First-principles data

Q: What does vdW-DF give for Sb substituting for Sn in SrIr2GaSn [Cmme] (1 in 6)?
A: The density of states N(E) averaged over approximately E_F ± 0.4 eV is 0.445 states/eV per atom.

Task: estimate the r²SCAN result for Nb5WSn2 [P-4m2].
Answer: density of states N(E) averaged over approximately E_F ± 0.4 eV 0.911 states/eV per atom

Q: What does HSEsol give for a neutral N vacancy (next to 4 Ti) in HfTi2N4 [Cmcm] (42-atom cell)?
A: The density of states N(E) averaged over approximately E_F ± 0.4 eV is 0.073 states/eV per atom.

Q: What does TPSS give for trigonal TaSi3C4 [P3m1] (remark: doubtful: the average over energy may be far from the value at the Fermi level itself, and can even change the other way)?
A: The density of states N(E) averaged over approximately E_F ± 0.4 eV is 0.272 states/eV per atom.

Task: estimate the r²SCAN result for Cl substituting for O (site 2 of 8) in MgNb3O8 [Cm] (4.17% Cl) (remark: doubtful: the cells may differ in a second way, such as a distortion that only some of them made, so their differences needn't come from the stated change).
Answer: density of states N(E) averaged over approximately E_F ± 0.4 eV 0.182 states/eV per atom

Task: estimate the vdW-DF-cx result for a neutral Y vacancy in Y2Ir4CuP3 [P-4m2] (40-atom cell).
Answer: density of states N(E) averaged over approximately E_F ± 0.4 eV 0.345 states/eV per atom

Q: What does r²SCAN give for a neutral V(Mg) center in tetragonal Mg4IrCu3 [P4/mmm] (32-atom cell)?
A: The density of states N(E) averaged over approximately E_F ± 0.4 eV is 0.366 states/eV per atom.

Task: estimate the HSE result for a Ga(Zn) center in tetragonal PdCuZnAl [P4mm] (1 in 8).
Answer: density of states N(E) averaged over approximately E_F ± 0.4 eV 0.231 states/eV per atom